DFT results

compound & symmetry & case & theory & remark & result \\
\hline
amorphous In-Ga oxide (In:Ga = 2:1) & - & O atom (neighbours Ga at 1.90 Å (which has 5 O), Ga at 1.99 Å (4 O), In at 2.13 Å (6 O), In at 2.43 Å (6 O); 2.79 Å from the defect) at an O vacancy (charge +2; the missing O was bonded to 1 In and 2 Ga; nearest metals Ga at 2.3 Å, Ga at 2.4 Å, In at 2.4 Å, Ga at 3.1 Å and Ga at 3.1 Å) & LAK ΔSCF on r²SCAN geometries & not checked against measurements; a learned potential made the glass; the structure isn't a minimum in HSE06; includes a lasting rearrangement of the glass; without the cell's charged background, about 0.2 eV higher per unit of positive charge & core-level O 1s binding-energy shift (relative to its element's mean in the defect-free film) 0.56 eV \\
gaseous ZrF3(NMe2) & - & name: (dimethylamido)trifluorozirconium & ωB97M-V//ωB97X-D3(BJ) & - & change in the cation's energy on relaxing from the neutral's geometry -0.61 eV \\
atomic H on Cl-precovered Mo(110) (8.9 Cl/nm²) & - & A = 1.12 nm² & rev-vdW-DF2 & this method missed its lab check on clean surfaces; the layer rearranges into a higher form than its reference, and a lower one may exist & formation energy (against H2(g)) -0.20 eV; change in adsorption energy from the clean surface (positive if weaker) 0.50 eV \\
gaseous B(OMe)3 & - & name: trimethoxyborane & binary-encounter-Bethe (BEB) theory on Hartree-Fock orbitals with an ωB97M-V threshold & not checked against measurements & electron-impact ionization rate coefficient (Maxwellian electrons, kT = 2 eV) 1.7e-16 m³/s; electron-impact ionization rate coefficient (Maxwellian electrons, kT = 3 eV) 1.7e-15 m³/s; electron-impact ionization rate coefficient (Maxwellian electrons, kT = 5 eV) 1.3e-14 m³/s; electron-impact ionization rate coefficient (Maxwellian electrons, kT = 10 eV) 8e-14 m³/s \\
elementary step Co(CO)2* → Co(CO)* + CO* on CoSi(100) with mixed Co/Si termination & - & - & r²SCAN+rVV10//rev-vdW-DF2 & the same calculation in rev-vdW-DF2 missed its lab check; the energy of spin polarization is rev-vdW-DF2's; no saddle was found on the path; the slab's lower magnetic state isn't used & energy of the proposed path's top above the adsorbed reactant 0.36 eV \\
SiO2(101) surface (α-cristobalite) bearing 4.9 OH/nm² as single silanols & - & reaction O-SiMe3* + MoO2Cl2 → O-MoO2Cl* + SiMe3Cl (inhibitor's displacement; following O-H* + SiMe3(NMe2) → O-SiMe3* + HNMe2; the grafted Si is bonded to one O of the surface), surface supercell of 1.63 nm² & transition-state theory on r²SCAN+rVV10 & not checked against measurements & log10 of the rate of crossing the barrier in s⁻¹ (from the gas at 1 Torr, per free site, 100 °C) -19.6; log10 of the rate of crossing the barrier in s⁻¹ (from the gas at 1 Torr, per free site, 200 °C) -15.8; log10 of the rate of crossing the barrier in s⁻¹ (from the gas at 1 Torr, per free site, 300 °C) -13.2; log10 of the rate of crossing the barrier in s⁻¹ (from the gas at 1 Torr, per free site, 400 °C) -11.4; log10 of the rate constant of crossing the barrier in s⁻¹ (from the adsorbed state, 100 °C) -15.9; log10 of the rate constant of crossing the barrier in s⁻¹ (from the adsorbed state, 200 °C) -10.3 \\
an O vacancy near the interface of amorphous SiO2 on amorphous InGaZnO4 (model 2) & - & 1.3 Å into the amorphous InGaZnO4 from interface 2, total charge +2, reaction: H in the O vacancy + H on a nearby anion → the vacancy + H2 & r²SCAN & one path at one site in one model; the reactants have a lower arrangement; not checked against measurements & forward barrier 0.26 eV; reaction energy (final less initial state) 0.09 eV \\
gas-phase dissociation Si(nBu)F2⁺ → SiF2⁺ + nBu & - & - & ωB97M-V//ωB97X-D3(BJ) & not checked against measurements & dissociation energy at 0 K 5.44 eV \\
cubic C & No. 227 & Si_C-V_C, minimum-energy configuration at every charge state & HSE & - & transition level above the valence band top at a hydrostatic volume change of -1.5% (0/-1) 1.425 eV; transition level above the valence band top at a hydrostatic volume change of +1.5% (0/-1) 1.439 eV; transition level above the valence band top at -2% biaxial strain in the (001) plane in the most favourable orientation (0/-1) 1.181 eV; transition level above the valence band top at +2% biaxial strain in the (001) plane in the most favourable orientation (0/-1) 1.141 eV; transition level above the valence band top at -1% strain under uniaxial stress along [110] in the most favourable orientation (0/-1) 1.357 eV; transition level above the valence band top at +1% strain under uniaxial stress along [110] in the most favourable orientation (0/-1) 1.330 eV \\
Si & No. 227 & ordered alloy with Mg substituting for 1 of 16 Si atoms, charge-neutral Si15Mg cell with F-43m symmetry, under [111] uniaxial tensile stress, remaining stresses zero & GGA-PBEsol & the structure may change to another form before the highest stress & true tensile stress (at 14.4% tensile strain) 13.1 GPa; true tensile stress (at 15% tensile strain) 13.5 GPa; true tensile stress (at 16.2% tensile strain) 14.0 GPa; true tensile stress (at 16.6% tensile strain) 14.2 GPa; true tensile stress (at 16.9% tensile strain) 14.3 GPa; true tensile stress (at 17.2% tensile strain) 14.5 GPa \\
H2O impurity (one molecule, intact or as two OH) in amorphous 4:2:3 In-Ga-Zn oxide & - & at a site beside a void where it rests at charge 0 as two hydroxyls, with O bonded to In at 2.19 Å, In at 2.19 Å, Ga at 2.29 Å, and O bonded to In at 2.13 Å, In at 2.16 Å & DD-PBE0 & a learned potential made the glass; not checked against measurements, and a related check on crystals missed; one site in one model & energy as two hydroxyls less that as the whole molecule -0.23 eV \\
the gas-phase dissociative electron attachment e⁻ + ZnEt(OSiH3) → Zn(OSiH3)⁻ + C2H5 & - & - & CCSD(T)//ωB97X-D3(BJ) & not checked against measurements & thermochemical threshold energy at 0 K 1.03 eV \\
Si-terminated Mo3Si(110) with one Mo atom 2.4 Å below the surface replaced by W & - & - & RPBE on rescaled rev-vdW-DF2 geometries & the same calculation in rev-vdW-DF2 missed its lab check on pure metals & substitution energy (W taken from solid W, Mo returned to solid Mo) 0.30 eV; segregation energy (from the like site 4.1 Å deep, negative if this site is favored) -0.05 eV \\
cubic NiAl & No. 221 & suspended 1.46 nm diameter [110]-oriented nanowire, 58 atoms/cell, cell formula Al29Ni29 & PBEsol on rescaled r²SCAN geometries & this method missed its lab check on elements' work functions & work function 4.40 eV \\
HfZrO4 & Pc & Fe on Hf's site, polar orthorhombic phase, Hf and Zr in alternate (001) planes, charge -1, spin 5/2, about C1 symmetry, nucleus: Zr with 7 O at 2.02 to 2.29 Å, 3.59 Å from the atom with the most spin & HSE & hardly checked against measurements for such a metal; the isotropic part is numerically unsure by about 3 MHz; the isotropic part lacks core polarization & principal ⁹¹Zr hyperfine value (smallest in size) -0.93 MHz; principal ⁹¹Zr hyperfine value (middle in size) -1.26 MHz; principal ⁹¹Zr hyperfine value (largest in size) -1.98 MHz \\
NiAs-type NiBi & - & no grain boundaries, completely diffuse surface scattering, orientation average & r²SCAN + a Boltzmann size-effect model & not checked against measurements; its bulk resistivity comes from a calculation that missed its lab check & square-wire resistivity at 295 K (5 nm wide) 28.9 μΩ cm; square-wire resistivity at 295 K (10 nm wide) 19.5 μΩ cm; square-wire resistivity at 295 K (20 nm wide) 14.7 μΩ cm; square-wire resistivity at 295 K (50 nm wide) 11.9 μΩ cm \\